Computed values

[r²SCAN+rVV10] BiSbTe3 (space group P21/m): calculated minimum direct band gap = 0.841 eV
[LDA] Cs₂CaI₃Cl (space group Immm): calculated E_gap = 3.8 eV